DFT results

According to harmonic transition-state theory on rev-vdW-DF2, the reaction Ru(C2H5)Cp(CO)2* → Ru(CH3CH)Cp(CO)2* + H* on Ru(10-15) (remark: this method missed its lab check on barriers) has a log10 of the forward rate constant in s⁻¹ (200 °C) of 6.4, a log10 of the forward rate constant in s⁻¹ (300 °C) of 7.6, a log10 of the forward rate constant in s⁻¹ (400 °C) of 8.4, a log10 of the backward rate constant in s⁻¹ (300 °C, per site at unit coverages) of -0.8 and a log10 of the reaction probability per collision from the gas (300 °C) of 0.0. According to r2SCAN+rVV10, a slab model of the monoclinic ZrO₂ (011) surface (P21/c, free-standing, 12 cation layers) (pristine surface) (remark: not checked against measurements) has a mean cation Bader charge in cation layer 1 (counted from the surface, mean of both faces) of 2.60 e, a mean cation Bader charge in cation layer 2 (counted from the surface, mean of both faces) of 2.66 e, a mean cation Bader charge in cation layer 3 (counted from the surface, mean of both faces) of 2.67 e, a mean cation Bader charge in cation layer 4 (counted from the surface, mean of both faces) of 2.67 e, a mean cation Bader charge in cation layer 5 (counted from the surface, mean of both faces) of 2.67 e and a mean cation Bader charge in cation layer 6 (counted from the surface, mean of both faces) of 2.67 e. According to transition-state theory on ωB97M-V//r2SCAN+rVV10, the reaction Ru(tmm)(CO)3 → Ru(tmm)(CO)2* + CO (Ru(tmm)(CO)3 = tricarbonyl(trimethylenemethane)ruthenium) at a full inhibitor layer of (dimethylamino)trimethylsilane (bound by SiMe3(NMe2) + H* → SiC3H9* + C2H7N; 3.4 per nm²), less one molecule per cell, on OH-terminated amorphous TiO₂ (4.1 OH nm⁻²) (1.46 nm² supercell, gas pressure 10 Pa) (remark: not checked against measurements; one patch of a glass that a learned potential made; with estimated vibrations) has a log10 of the net rate per site in s⁻¹, ignoring competing reactions (150 °C) of -13.7, a log10 of the net rate per site in s⁻¹, ignoring competing reactions (250 °C) of -11.2 and a log10 of the net rate per site in s⁻¹, ignoring competing reactions (350 °C) of -9.6. At the rev-vdW-DF2 level, δ-MoN (#186) shows a shortest Mo-Mo distance of 2.669 Å, a shortest Mo-N distance of 2.131 Å and a shortest N-N distance of 2.863 Å. According to LDA + Landauer transport, Mn at the Σ5 (210)[001] symmetric tilt grain boundary in fcc Ir (on Ir sites, solute coverage 3.03 atoms/nm²) (remark: the same calculation in r2SCAN missed its lab check on pure metals' clean boundaries; what a magnetic solute adds depends strongly on the functional; may not be converged) has a specific resistance added to the clean boundary's of 0.096 fΩ m², a specific resistance of 0.539 fΩ m², a mean electron reflection probability of 52.7 % and a Landauer conductance per area of 0.9784 ×10¹⁵ S/m². According to PBEsol + Boltzmann transport with a constant mean free path, Pt₅SiSb (#123) (DFT-r2SCAN optimised crystal structure) (remark: not checked against measurements) has a transverse orbital magnetoresistance Δρ/ρ (averaged over three axes, with field times mean free path at 100 T nm) of 1.2 %, a transverse orbital magnetoresistance Δρ/ρ (averaged over three axes, with field times mean free path at 1000 T nm) of 34 %, a longitudinal orbital magnetoresistance Δρ/ρ (averaged over three axes, with field times mean free path at 100 T nm) of 0.47 % and a longitudinal orbital magnetoresistance Δρ/ρ (averaged over three axes, with field times mean free path at 1000 T nm) of 13 %. At the LAK level, Y₅Ge₄ (#64) (r2SCAN-relaxed structure, b < c < a) shows a ballistic conductance per area (across the (111) plane) of 0.253 ×10¹⁵ S/m². According to r2SCAN-D4/SMD//B3LYP-D4, the cleavage of the Ge–Si bond by aqueous F⁻ in the Ge(SiH₃)₂(OH)-SiH₃ cluster model of SiGe (3 extra explicit H2O, [etchant] = 1 M, associative pathway) (remark: this method missed its lab check; ωB97M-V's barriers for Ge and SiGe are far above those from measured etch rates) has a Gibbs energy barrier at 25 °C (largest rise from the reactants or any minimum reached first) of 140.8 kJ/mol and a log10 of the Eyring rate per bond in s⁻¹ (25 °C, 1 mol/L of etchant) of -11.9. At the HSE06 hybrid DFT level, O incorporated on the N sublattice paired with B incorporated on the Si sublattice (ON–BSi) in beta-Si₃N₄ (charge -1, spin 1/2, on the N site with 3 Si at a mean 1.74 Å, about C1 symmetry, nucleus: N with 3 Si at 1.71 to 1.74 Å, 2.86 Å from the atom with the most spin) (remark: this charge is never the stable one) shows a principal ¹⁴N hyperfine value (smallest in size) of 17.6 MHz, a principal ¹⁴N hyperfine value (middle in size) of 17.6 MHz, a principal ¹⁴N hyperfine value (largest in size) of 20.8 MHz and a core-polarization part of the isotropic ¹⁴N hyperfine coupling of -0.49 MHz. At the B2GP-PLYP-D3(BJ)//ωB97X-D3(BJ) level, vapor-phase CrO(OH) splitting into neutral CrO and OH fragments (remark: not checked against measurements; spin-contaminated) shows a bond dissociation energy at 0 K of 5.01 eV. At the r2SCAN meta-GGA level, H at an interstitial site (Hᵢ) in cubic Y₂O₃ (#206) (charge -1, C3 symmetry, local vibrational mode: the highest of 2, 2-fold degenerate) shows an isotope shift of the harmonic wavenumber (D in place of the defect's H) of -319.6 cm-1 and a harmonic H/D wavenumber ratio (D in place of the defect's H) of 1.392. According to binary-encounter-Bethe (BEB) theory on Hartree-Fock orbitals with an ωB97M-V threshold, gaseous SiCl2(AsH3) (name: (arsine)dichlorosilicon) (remark: not checked against measurements) has a peak total electron-impact ionization cross section of 14.7 Å² and an electron energy at the peak of the ionization cross section of 62 eV. At the r2SCAN+rVV10 level, one Au atom on free-standing pristine graphene, at 4% biaxial tension (at the energy maximum along the penetration reaction coordinate) shows a distance from the sheet's mid-plane of 0.61 Å, a Bader charge of Au of 0.46 e, a Hirshfeld moment of Au of 0.10 μB, a net spin moment of 1 μB, a shortest Au-C distance of 2.01 Å and a deformation energy of the sheet of 12.74 eV. At the scalar-relativistic r2SCAN level, the isolated neutral Al–Xe diatomic system (energetically lowest electronic state obtained) shows a highest occupied orbital energy (0.25 Å apart) of -2.16 eV, a highest occupied orbital energy (0.3 Å apart) of -2.18 eV, a highest occupied orbital energy (0.35 Å apart) of -2.18 eV, a highest occupied orbital energy (0.4 Å apart) of -1.82 eV, a highest occupied orbital energy (0.45 Å apart) of -3.03 eV and a highest occupied orbital energy (0.5 Å apart) of -2.54 eV. According to HSE06+D3(BJ)//r2SCAN+rVV10, 6-atom Rh nucleus on a substrate-free MoS₂ monolayer with one S vacancy for every 16 top S sites (most stable structure located, not reacted with the substrate) (remark: the same calculation in r2SCAN+rVV10 missed its lab check; rests on an intact structure that is metastable against reacting with the surface; the program warned about an electronic state) has a binding energy per atom against free atoms (positive if bound) of 3.70 eV. At the PBEsol ΔSCF on r2SCAN+rVV10 geometries level, an N atom (bonded to 2 C and Si, and to Al of the surface) of intact adsorbed SiMe3(NMe2) on clean α-Al₂O₃(0001) (surface coverage 0.73 nm⁻²) (remark: not checked against measurements) shows a core-level N 1s binding-energy shift (relative to N bonded to 2 C and Si in gaseous SiMe3(NMe2)) of 1.13 eV. At the HSE06 ΔSCF on r2SCAN geometries level, H at an interstitial site paired with an As vacancy (Hᵢ–V_As) in CuAu-type InGaAs₂ (In and Ga in alternate (001) planes (the real alloy is mostly random), charge +2, atom: As with 2 Ga at 2.49 Å and 2 In at 2.66 to 2.68 Å, 4.0 Å from the defect) (remark: such values missed their lab check; one k-point can split like atoms by about 0.3 eV) shows a core-level As 3d binding-energy shift (relative to the perfect crystal) of 0.55 eV. According to PW6B95-D3(BJ)//ωB97X-D3(BJ), the gas-phase ligand exchange Ir(acac)(CO)2 + SiH3N(CH3)2 → Ir(N(CH3)2)(CO)2 + SiH3OC(CH3)(CHC(CH3)(O)) (acac: acetylacetonate) (remark: not checked against measurements; a far lower saddle may exist) has a transition-state enthalpy at 298 K (relative to the separated reactants, singlet path, step 1 of 2) of 35.5 kJ/mol. At the r2SCAN+rVV10 level, fluorinated m-HfO₂(1̄11) (18.3 F/nm²) with adsorbed SOCl₂ (non-dissociative adsorption, θ = 0.76 nm⁻²) (remark: the surface is metastable, as it has a lower form; a bond of the surface opens) shows a deformation energy of the surface of 0.44 eV, a deformation energy of the adsorbate of 0.06 eV, an interaction energy of the deformed adsorbate and surface of -1.28 eV, a nonlocal dispersion term of the adsorption energy of -0.36 eV, a zero-point energy change on adsorption of 0.04 eV and a highest harmonic wavenumber of the adsorbate of 1181 cm-1. According to r2SCAN + transition-state theory with r2SCAN vibrations, a Zr vacancy (VZr) in Zr₂Si (#140) (remark: this method missed its lab check on diffusion in compounds; uses lower magnetic states in which it wasn't relaxed) has a log10 of the defect's own diffusion coefficient in cm²/s at 300 °C (along c) of -17.3. At the B3LYP-D4/C-PCM level, the third transition state in the aqueous cleavage of the Si-N bond of Si(OH)3-NHCH3 (a cluster model of SiCN) by F⁻ (3 further explicit waters, etchant at 1 mol/L, associative path; at this point: H transfer) shows a Si-N distance (bond to the leaving group) of 2.010 Å and a magnitude of the imaginary frequency of 743 cm-1. According to r2SCAN with a full core hole, an O atom (neighbours Ga at 1.82 Å (which has 4 O), Zn at 1.98 Å (4 O), In at 2.10 Å (5 O)) in amorphous InGaZnO4 (defect-free, quenched sample 6, 1 eV broadening, energy scale calibrated to ZnO's measured peak) (remark: such values missed their lab check; a learned potential made the glass) has an onset of the O K-edge absorption (where the cross-section reaches 0.25 Mb) of 532.05 eV, a centroid of the O K-edge absorption (over 528 to 548 eV) of 538.49 eV, a peak energy of the O K-edge absorption (1st of 3 peaks) of 535.1 eV, a peak energy of the O K-edge absorption (2nd of 3 peaks) of 537.2 eV and a peak energy of the O K-edge absorption (3rd of 3 peaks) of 539.8 eV. According to transition-state theory on r2SCAN+rVV10 with PBEsol's prefactor, a single Pd adatom on Pt(110) (remark: this method missed its lab check on barriers; the slab's magnetism may be an artefact) has a rate per path of hopping in the easiest direction (25 °C) of 0.74 s⁻¹, a rate per path of hopping in the easiest direction (100 °C) of 240 s⁻¹, a rate per path of hopping in the easiest direction (250 °C) of 180000 s⁻¹ and a rate per path of hopping in the easiest direction (400 °C) of 7e+06 s⁻¹. According to transition-state theory on optB88-vdW//r2SCAN+rVV10, the reaction O-[C4H12NSi]* + MoO2Br2 → O-MoOBr2(O[C4H12NSi])* at a full inhibitor layer of bis(dimethylamino)dimethylsilane (bound by SiMe2(NMe2)2 + H* → SiC4H12N* + C2H7N; 2.1 per nm²) on OH-terminated amorphous SiO₂ (4.1 OH nm⁻²) (1.45 nm² supercell, gas pressure 10 Pa) (remark: not checked against measurements; one patch of a glass that a learned potential made; the slab has a lower form; with estimated vibrations) has a log10 of the rate constant of the reaction from the adsorbed state in s⁻¹ (400 °C) of -0.1. At the r2SCAN+rVV10 level, rocksalt-structured CaO (stress-free, space group Fm-3m, pseudocubic axes a ≤ b ≤ c) (remark: this method missed its lab check) shows a soft-mode frequency along a of 291 cm-1, a soft-mode frequency along b of 291 cm-1, a soft-mode frequency along c of 291 cm-1, a soft-mode share of the ionic permittivity along a of 1, a soft-mode share of the ionic permittivity along b of 1 and a soft-mode share of the ionic permittivity along c of 1. At the r2SCAN+rVV10 level, an MFM capacitor at V = 0 (film: Pca21 ZrO₂ (001), both electrodes: WN (0001) with W termination) (8-cation-layer film, WN (NiAs structure) strained to the film lattice, abrupt monodomain model, polarization referenced to the cubic fluorite phase and pointing from the first layer to the last) (remark: not checked against measurements; the electrode is strained by up to 6.8%) shows a mean cation Bader charge in cation plane 1 of 2.50 e, a mean cation Bader charge in cation plane 2 of 2.67 e, a mean cation Bader charge in cation plane 3 of 2.68 e, a mean cation Bader charge in cation plane 4 of 2.68 e, a mean cation Bader charge in cation plane 5 of 2.68 e and a mean cation Bader charge in cation plane 6 of 2.68 e. According to HSE06 on r2SCAN+rVV10 geometries, layered hexagonal (held flat) GaN with Lu on 16.7% of the cation sites (stress-free, one quasi-random Ga40Lu8N48 cell) (remark: this method missed its lab check) has a computed band gap (counting any defect levels) of 2.41 eV. At the r2SCAN with semicore states level, a Ga atom (bonded to 4 O at 1.80 to 1.87 Å) (the highest in coupling of 3 such) in gallium zinc oxide (amorphous, 1 Ga per 2 Zn) (quenched sample no. 2, free of defects) (remark: such values missed their lab check; a learned potential made the glass; the sign means little, as η is near 1) shows a quadrupole coupling C_Q of ⁷¹Ga of 19.3 MHz. According to ωB97M-V//ωB97X-D3(BJ), the gas-phase dissociation CF3SF5⁺ (in loosely held pieces) → SF5CF2 + F⁺ (parent molecule: trifluoromethylsulfur pentafluoride) (remark: not checked against measurements) has a dissociation energy at 0 K of 12.42 eV. At the r2SCAN meta-GGA level, RuAl (#221) (under (112)[111̄] shear, all other stress components relaxed) (remark: run without spin, though a magnetic state lies lower at the highest stress) shows a distance between the Ru-Al neighbours that the load stretches most (at 17.5% shear strain) of 2.786 Å. At the RPBE on rescaled PBEsol geometries level, an unsupported Ø 0.98 nm nanowire with [21̄1̄0] axial orientation, made of Co (#194) (18 atoms per unit cell) (remark: a lower magnetic state may have been missed) shows a largest atomic magnetic moment of 1.83 μB, a lowest atomic magnetic moment (negative if opposed to the largest) of 1.60 μB and a net sum of the atomic magnetic moments (per 18-atom cell) of 31.53 μB. According to transition-state theory on r2SCAN+rVV10 (no better than guessing on published processes), the initial uptake of tetrakis(ethylmethylamido)hafnium after the inhibitor butanethiol (100 Pa; a full layer wherever it stays) on bare Cu(111) surface relative to amorphous SiO₂ with 4.1 OH nm⁻² (under 10 Pa of precursor) (remark: this method missed its lab check on sticking probabilities; first steps on ideal surfaces, not a film's selectivity; one patch of a glass that a learned potential made; the limits are for a further step that takes 1 s or no time; the slab has a lower form; this approach missed its lab check on selectivity; uptake on Cu(111) is rough; uptake on SiO2 may be too high) has a lower limit of log10 of the uptake rate on Cu(111) over that on SiO2 (150 °C) of -41.6, a lower limit of log10 of the uptake rate on Cu(111) over that on SiO2 (250 °C) of -35.2, a upper limit of log10 of the uptake rate on Cu(111) over that on SiO2 (150 °C) of -33.9 and a upper limit of log10 of the uptake rate on Cu(111) over that on SiO2 (250 °C) of -29.0.